LaCu2BiO2Se2 in P4mm; AM05 (remark: doubtful: the gap is so narrow that the bands may be inverted); m_e* 0.17 m_0
Sr2CdI6 in P-31m, at 4.5 GPa; rVV10 (remark: without LO-TO splitting); highest phonon wavenumber at q = 0 (without LO–TO splitting) 170 cm^-1